Calculated properties

r2SCAN meta-GGA gives Si (Fd-3m) doped with 0.463 at.% substitutional In (2.3×10²⁰ cm⁻³) (periodic array of neutral dopants, at the undoped r2SCAN lattice) (remark: not checked against measurements) a change from spin-orbit coupling in the Fermi level's depth in the band (undoped host with as many holes in rigid bands) of 0.015 eV.
r2SCAN meta-GGA predicts that Sn-doped GaAs (F-43m, 6.25% of Ga sites substituted, 1.4×10²¹ cm⁻³) (periodic array of neutral dopants, at the undoped r2SCAN lattice) (remark: not checked against measurements) has a change from spin-orbit coupling in the Fermi level's depth in the band (undoped host with as many electrons in rigid bands) of -0.001 eV.
r2SCAN meta-GGA gives SnO₂ (P42/mnm) doped on the O site at an atomic ratio H/(H + O) = 1.56% (8.6×10²⁰ cm⁻³) (periodic array of neutral dopants, at the undoped r2SCAN lattice) (remark: not checked against measurements) a change from spin-orbit coupling in the Fermi level's depth in the band (undoped host with as many electrons in rigid bands) of -0.001 eV.
r2SCAN meta-GGA gives β-Ga2O3 (C2/m) with Ce on 4.17% of the Ga sites (1.6×10²¹ cm⁻³) (periodic array of neutral dopants, site beside 6 O, at the undoped r2SCAN lattice, site symmetry m) (remark: not checked against measurements; dopant states pin the Fermi level, so the carrier count is an estimate) a change from spin-orbit coupling in the Fermi level's depth in the band (undoped host with as many electrons in rigid bands) of 0.000 eV.
r2SCAN meta-GGA gives Ge-site-doped SiGe (F-43m) with 3.7×10²⁰ In atoms per cm³ (1.56% of that sublattice) (ordered alloy, periodic array of neutral dopants, at the undoped r2SCAN lattice) (remark: not checked against measurements) a change from spin-orbit coupling in the Fermi level's depth in the band (undoped host with as many holes in rigid bands) of 0.053 eV.
r2SCAN meta-GGA gives InAs (F-43m) with Si on 6.25% of the In sites (1.1×10²¹ cm⁻³) (periodic array of neutral dopants, at the undoped r2SCAN+rVV10 lattice) (remark: not checked against measurements) a change from spin-orbit coupling in the Fermi level's depth in the band (undoped host with as many electrons in rigid bands) of -0.004 eV.
r2SCAN meta-GGA gives GaN (hexagonal, P63mc) with 6.25% Mg occupancy on the Ga site (2.7×10²¹ cm⁻³) (periodic array of neutral dopants, at the undoped r2SCAN lattice) (remark: not checked against measurements) a change from spin-orbit coupling in the Fermi level's depth in the band (undoped host with as many holes in rigid bands) of 0.002 eV.
r2SCAN on r2SCAN+rVV10 geometries gives 2H-MoS2 (P63/mmc) with Ta on 12.5% of the Mo sites (2.3×10²¹ cm⁻³) (bulk layered crystal, periodic array of neutral dopants, at the undoped r2SCAN+rVV10 lattice) (remark: not checked against measurements) a change from spin-orbit coupling in the Fermi level's depth in the band (undoped host with as many holes in rigid bands) of -0.013 eV.